Calculated properties

At the PBE level, SnSi4CGe4 in Imm2 (remark: without LO-TO splitting) shows an ω_max(Γ) of 495 cm^-1.